DFT results

crystal & symmetry & case & method & result \\
\hline
LaMgIn$_{4}$O$_{8}$ & R3m & - & r²SCAN & lightness in the CIE L*a*b* color space 27; a* coordinate in CIELAB color space -1; b* coordinate in CIELAB colour space -8; chroma (C*$_{ab}$) 8 \\
TaFe2B2 & I4/mmm & - & r²SCAN & reflectance at 450 nm 52 %; reflectance at 550 nm 53 %; reflectance at 633 nm 55 %; reflectance at 650 nm 55 % \\
Y$_{2}$ScAg$_{6}$ & C2/m & - & r²SCAN & ρλ product along the least favorable axis 24.1 ×10⁻¹⁶ Ω m² \\
LaRuGa & P4/nmm & 99Ru Mössbauer spectrum & r²SCAN & Ru isomer shift δ (vs. Ru metal) -0.35 mm/s; Mössbauer quadrupole coupling of ruthenium 0.88 mm/s; V$_{zz}$ at the Ru nucleus 11.4 ×10²¹ V/m²; Ru-site field-gradient asymmetry parameter 0.00 \\